Computed values

When Li₅NaTePo₂ (Imm2) is calculated with HSE06 (remark: doubtful: it includes the strain energy of another functional's geometry), the mixing energy relative to Na₆TePo₂ and Li₆TePo₂ in the Immm structure is 20.36 meV/atom.